Calculations on the reaction NiCp(NO)* → Ni(NO)* + (Cp)* on Si-terminated NiSi2(111) precovered with 5.2 I per nm² (in-plane cell area 1.15 nm²) with harmonic transition-state theory on optB88-vdW//rev-vdW-DF2 (remark: the same calculation in rev-vdW-DF2 missed its lab check on clean surfaces' barriers; may be too fast, as any rise to the separated fragments isn't counted) yield a log10 of the reactive uptake coefficient at 300 °C, excluding site blocking by the layer of -4.6.
With HSE06 on r2SCAN geometries, we obtain for SiC (F-43m) (under a constant hydrostatic tension of 2 GPa, in tension along [100], other stresses relaxed, stress and strain counted from the hydrostatic state) (remark: not checked against measurements) a theoretical tensile strength (estimated at the strain of the r2SCAN stress peak) of 103.1 GPa.